First-principles data

compound, space group, system, measured, method, transverse speed of sound in a polycrystal [km/s], elastic Debye temperature [K]
YAlO₃ (yttrium monoaluminate), "Imma, no. 74", -, "YAlO3 (perovskite structure, Pnma): transverse speed of sound 4.57 km/s (polycrystal)", r2SCAN meta-GGA, 4.468, 685.2
Mg₄CaO₅, "Immm, no. 71", -, -, DFT-LDA, 5.654, 865.7
ordered InP₀.₅As₀.₅, "R3m, no. 160", -, -, MACE-MPA-0 (machine-learned potential), 2.205, 242.0
Hf2GeSiO8, Cmmm, -, -, DFT (PBEsol), 4.041, 612.1
ScAlO₃ (scandium orthoaluminate), "R3, no. 146", R3 order with 62% unlike pairs, "ScAlO3 (Pnma): transverse speed of sound 4.86 km/s (polycrystal, bulk density 4.15 g/cm3)", rigid-ion Morse (force field), 4.975, 766.9
Sb, Im-3m, -, "Sb (rhombohedral, R-3m): Debye temperature 211 K (0 K); Sb (α-As type, R-3m): transverse speed of sound 1800 m/s, or 1.8 km/s", DFT-LDA, 1.730, 195.5
2H-copper indium oxide, "P6₃/mmc, no. 194", -, -, DFT (PBEsol), 2.394, 336.2
WRu₃, "Pmmm, no. 47", -, -, DFT-LDA, 3.474, 481.3
Cd2VAsO7, C2/m, C2/m order with 100% unlike pairs, -, SevenNet-0 (machine-learned potential), 2.260, 309.6
ordered Ge₀.₂₅Sn₀.₇₅O₂, "C2/m, no. 12", -, -, r2SCAN meta-GGA, 3.973, 586.8
MoAl, Cmmm, -, -, DFT (PBEsol), 3.510, 474.5
ST12 germanium, -, -, "Ge (cubic, Fd-3m): transverse speed of sound 3.207 km/s (0 K); Ge (diamond, Fd-3m): Debye temperature 370 K (0 K)", r2SCAN meta-GGA, 3.093, 367.4